Computed values

Within DFT-PBEsol, Ag$_{10}$PtAu [Fmmm, orthorhombic] (+3% (100) biaxial strain, out-of-plane dimension fixed) (remark: without LO-TO splitting) is found to have a maximum zone-center phonon frequency (no LO-TO splitting) of 162 cm-1.